PBEsol on rescaled r²SCAN geometries predicts that the interstitial-substitutional B-P pair (P on the Cu site) in copper (Fm-3m) (4.03 Å pair in a 108-site cell, 1 host atom common to both first shells, B–Cu coordination number 6) (remark: not checked against measurements; the lone B has another site of nearly the same energy) has a binding energy (positive for attraction) of 0.018 eV.